Simulation summary

r²SCAN gives Ti2CdN in Cmcm (on the lattice of Zr2CdN) (remark: without LO-TO splitting) a maximum zone-center phonon frequency (no LO-TO splitting) of 471 1/cm.
PBEsol+SOC predicts that cubic FeGa in #221 (on the lattice of FeAl) has a calculated band gap of 0.0 eV.